First-principles data

With DFT (r2SCAN), we obtain for a chromium dopant on a magnesium site in MgO (defect charge +1, spin magnetic moment 3 μ_B) an off-centre shift of chromium relative to the lattice site of 0.00 Å.